adsorbate-free Pt(111), one impact of a neutral 4 eV Xe atom, incident at 45° from the normal, on a line that passes 0.88 Å from Pt at the top and 1.29 Å from Pt at the top, slab at 0 K, at the moment of the greatest force on the projectile
functional: RPBE on r2SCAN geometries
remark: not checked against measurements; one trajectory, not a mean
potential energy change ΔE_pot from the resting slab and far-off projectile: 2.68 eV